Simulation summary

r2SCAN+rVV10 gives P42/mnm MgF2(110) on P-3m1 MgAl2C2(0001) an ideal work of separation of 0.666 J m-2, a shortest distance across the interface of 1.95 Å and a dipole-induced potential shift at the interface of -0.117 eV.
r2SCAN+rVV10 predicts that rhombohedral GeTe (11-20) with a KCl (100) overlayer has an ideal work of separation of 0.213 J m-2, a shortest distance across the interface of 3.49 Å and a dipole-induced potential shift at the interface of -0.420 eV.
r2SCAN+rVV10 gives AlGaN2 (100) [wurtzite (11-20)] with a Sr3V2O8 (01-12) overlayer an ideal work of separation of 1.38 J m-2, a shortest distance across the interface of 1.82 Å and a dipole-induced potential shift at the interface of -1.32 eV.
r2SCAN+rVV10 gives cubic CdS (100) with a KZnF3 (100) overlayer, coincidence cell 2 an ideal work of separation of 1.43 J m-2, a shortest distance across the interface of 2.23 Å and a dipole-induced potential shift at the interface of -1.87 eV.
r2SCAN+rVV10 predicts that Ta(110) on ZrN(110) (rock salt structure) has an ideal work of separation of 4.09 J m-2, a work of adhesion (limited to the metal's work of cohesion) of 4.09 J m-2, a contact angle of 64.6 deg and an interface spacing of 2.31 Å.
r2SCAN+rVV10 predicts that Co2FeAl (100) with a Ca (100) overlayer, coincidence cell 3 has an ideal work of separation of 1.89 J m-2, a shortest distance across the interface of 2.91 Å and a work function difference (Ca minus Co2FeAl) of -1.37 eV.
r2SCAN+rVV10 predicts that SrF2 (111) with a Sr (10-10) overlayer (remark: this method failed a lab check: work of separation) has an ideal work of separation of 0.505 J m-2.
r2SCAN+rVV10 gives the interface between Ni (001) and polar orthorhombic hafnia-type ZrO2 (110) (remark: this method failed a lab check: a work of adhesion's change between two substrates) an ideal work of separation of 2.07 J m-2, a work of adhesion (limited to the metal's work of cohesion) of 2.07 J m-2 and a contact angle of 107 deg. As measured, Ni on ZrO2 has a work of adhesion of 0.9 J/m² (liquid metal).
r2SCAN+rVV10 predicts that F-43m LiZnN(100) on Fm-3m YN(100) has an ideal work of separation of 2.15 J m-2, a shortest distance across the interface of 1.93 Å and a dipole-induced potential shift at the interface of 0.561 eV.
r2SCAN+rVV10 predicts that AlP (100) with a SrTiO3 (100) overlayer, coincidence cell 2 has an ideal work of separation of 1.99 J m-2, a shortest distance across the interface of 1.84 Å and a dipole-induced potential shift at the interface of -1.28 eV.
r2SCAN+rVV10 gives Ag(111) on ZrO2(001) (baddeleyite structure) (remark: this method failed a lab check: a work of adhesion's change between two substrates) an ideal work of separation of 0.750 J m-2, a work of adhesion (limited to the metal's work of cohesion) of 0.751 J m-2 and a contact angle of 113 deg. Experiment gives Ag on ZrO2 a work of adhesion of 0.43 J/m² (liquid metal).
r2SCAN+rVV10 gives Mo2N (001) with a BaNb7O9 (001) overlayer an ideal work of separation of 3.05 J m-2, a shortest distance across the interface of 2.10 Å and a work function difference (BaNb7O9 minus Mo2N) of -0.590 eV.
r2SCAN+rVV10 gives MgWO4 (010) with a SnO2 (100) overlayer, coincidence cell 2 an ideal work of separation of 0.890 J m-2, a shortest distance across the interface of 1.98 Å and a dipole-induced potential shift at the interface of 1.17 eV.
r2SCAN+rVV10 gives SrSn2As2 (0001) with an Y2C (0001) overlayer an ideal work of separation of 1.31 J m-2, a shortest distance across the interface of 3.12 Å and a work function difference (Y2C minus SrSn2As2) of 0.176 eV.
r2SCAN+rVV10 predicts that GaF3 (11-20) with a TaSi2 (10-11) overlayer, coincidence cell 3 (remark: this method failed a lab check: work of separation) has an ideal work of separation of 1.14 J m-2.
r2SCAN+rVV10 predicts that CaZn2As2 (0001) with a MgCl2 (0001) overlayer has an ideal work of separation of 0.222 J m-2, a shortest distance across the interface of 3.18 Å and a dipole-induced potential shift at the interface of -0.351 eV.